a-In–Ga–Zn–O with cation ratio In:Ga:Zn = 1:3:2, O atom (neighbours Ga at 1.91 Å (which has 4 O), Ga at 1.94 Å (5 O), Zn at 2.01 Å (4 O)), defect-free, melt-quenched sample 8, broadened by 1 eV, energy scale aligned to the experimental peak of ZnO by LAK with a full core hole on r2SCAN geometries (remark: such values missed their lab check; a learned potential made the glass) -> oxygen K-edge photoabsorption onset (defined by σ reaching 0.25 Mb) 532.19 eV, O K-edge XAS intensity-weighted average energy (IWAE, 528–548 eV) 538.35 eV, photon energy of the 1st of 4 absorption maxima at the oxygen K edge 534.1 eV, absorption peak position E_peak at the O K edge (peak 2 of 4) 538.6 eV, photon energy at the 3rd of 4 O K-edge absorption maxima 540.6 eV, O K-edge XAS peak position (4th of 4 peaks) 544.6 eV
intermediate in the gas-phase formation of PtH(CH2CHCH2) and BH2CH2CHCH2 from Pt(CH2CHCH2)2 and BH3 via ligand exchange, singlet state, old and new bonds both present by ωB97X-D3(BJ) -> ΔS(298 K, 1 bar) relative to separated reactants -143.0 J/(mol K), platinum–boron interatomic distance for the additional bond joining the reactants 2.41 Å, Mayer bond order for the additional inter-reactant Pt-B bond 0.23, net Hirshfeld charge on the first reactant moiety 0.30 e
periclase (MgO), Ti_{Mg}–V_{Mg} pair, charge +1, spin 1/2, about Cs symmetry, nucleus: O with 6 Mg at 2.08 to 2.14 Å, 2.93 Å from the atom with the most spin by HSE06 (remark: HSE06, which gave the structure, may spread the hole too far) -> net p-electron spin within the atom's projector augmented-wave sphere 0.031 electrons
intermediate in the aqueous oxidation of the Si-Si bond of SiF3-SiH2PH2 (a cluster model of phosphorus-doped silicon) by HO2⁻, 3 further explicit waters, etchant at 1 mol/L, multistep oxidation; at this point: adduct by ωB97M-V/SMD//B3LYP-D4 -> Wiberg index of the scissile Si–Si bond to the leaving group 0.84, IAO partial charge of the central Si 1.65 e, leaving Si atom charge (IAO) 0.27 e, new-bond Si–O Wiberg index 0.55
the reaction Mo((CH3)3CN)2(N(CH3)2)2* → Mo((CH3)3CN)(N(CH3)2)2* + (CH3)3CN* on Mo(110) precovered with 14.3 Zn per nm², 1.75 nm² cell by optB88-vdW//rev-vdW-DF2 (remark: the same calculation in rev-vdW-DF2 missed its lab check on clean surfaces' barriers) -> reaction barrier measured from the adsorbed reactant 2.09 eV, E_a,app (from the gas-phase reactant) 0.66 eV
NiAl (space group Pm-3m), Ru-O pair (Ru on Ni's site and O off-centre on a vacant Ni site), CsCl type structure, 108-site supercell by RPBE on rescaled r2SCAN geometries (remark: not checked against measurements; may include binding to the vacancy beside O) -> E_b of the most stable configuration found (E_b > 0 for attraction) 0.106 eV
gaseous SH(OiPr), name: hydrido(isopropoxo)sulfur by G0W0@ωB97X-D3(BJ)//ωB97X-D3(BJ) (remark: not checked against measurements) -> E_B of occupied level 13 (numbered from the HOMO, degenerate levels grouped) 22.3 eV, E_B of occupied level 14 (numbered from the HOMO, degenerate levels grouped) 22.8 eV, E_B of occupied level 15 (numbered from the HOMO, degenerate levels grouped) 25.3 eV, E_B of occupied level 16 (numbered from the HOMO, degenerate levels grouped) 32.0 eV
Si2CN4 (space group Aea2), Cd_{Si} by r2SCAN with HSE06 band edges + a polaron self-interaction correction -> zero-phonon line energy E_ZPL for capture of an electron by the defect with charge -1 3.48 eV, Franck–Condon shift for electron capture at charge -1 0.66 eV, ⟨ħω⟩ (e⁻ capture, initial q = -1) 88 meV, S (Huang–Rhys, lower bound) for e⁻ capture at q = -1 7.6, classical barrier for nonradiative electron capture in the -1 charge state 2.98 eV, spectral width of the emission at T = 300 K (e⁻ capture, initial q = -1) 0.59 eV